NiClBr, free-standing 2D crystal by SevenNet-l3i5 (machine-learned potential) → average in-plane Young's modulus of the sheet 41.03 N/m
WS2, free-standing 2D crystal by DFT-PBE → average in-plane Young's modulus of the sheet 138.7 N/m
ordered In0.5Ga0.5Te, free-standing 2D crystal by DFT-r2SCAN → average in-plane Young's modulus of the sheet 52.00 N/m
ordered In0.5Ga0.5O, free-standing 2D crystal by PET-OMat-S (machine-learned potential) → average in-plane Young's modulus of the sheet 81.76 N/m
PtSe2, sheet by DFT-PBEsol → average in-plane Young's modulus of the sheet 68.60 N/m
HfSeTe, sheet by DFT-PBE → average in-plane Young's modulus of the sheet 53.78 N/m
PtSnSe4, free-standing 2D crystal by revPBE → average in-plane Young's modulus of the sheet 62.32 N/m
BSb, sheet by DFT-PBE → average in-plane Young's modulus of the sheet 88.04 N/m
TiSSe, free-standing 2D crystal by GFN1-xTB (tight binding) → average in-plane Young's modulus of the sheet 40.89 N/m
ZrS2, sheet by PET-MAD-S 1.6 (machine-learned potential) → average in-plane Young's modulus of the sheet 73.86 N/m
WO2, free-standing 2D crystal by revPBE → average in-plane Young's modulus of the sheet 224.9 N/m
HfSSe, free-standing 2D crystal by CHGNet 0.3.0 (machine-learned potential) → average in-plane Young's modulus of the sheet 23.69 N/m
InSe, free-standing 2D crystal by PBE+D3(BJ) → average in-plane Young's modulus of the sheet 49.89 N/m
LiO4I, free-standing 2D crystal by DFT-PBEsol → average in-plane Young's modulus of the sheet 14.63 N/m
WMoSe4, sheet by DFT-PBE → average in-plane Young's modulus of the sheet 108.5 N/m
MoS2, sheet by DFT-PBE → average in-plane Young's modulus of the sheet 123.6 N/m
PtS2, sheet by DFT-PBE → average in-plane Young's modulus of the sheet 84.05 N/m
MoTe2, free-standing 2D crystal by DFT-PBEsol → average in-plane Young's modulus of the sheet 89.52 N/m
GaCrS2I2, free-standing 2D crystal by MACE-MPA-0 (machine-learned potential) → average in-plane Young's modulus of the sheet 55.83 N/m
WTe2, free-standing 2D crystal by Stillinger-Weber (force field) → average in-plane Young's modulus of the sheet 83.63 N/m
MoSe2, free-standing 2D crystal by DFT-PBE → average in-plane Young's modulus of the sheet 103.6 N/m
PbI2, sheet by rSCAN → average in-plane Young's modulus of the sheet 14.38 N/m
MgZnCl4, sheet by PET-OMat-S (machine-learned potential) → average in-plane Young's modulus of the sheet 33.16 N/m
Si, free-standing 2D crystal by DFT-PBE → average in-plane Young's modulus of the sheet 69.81 N/m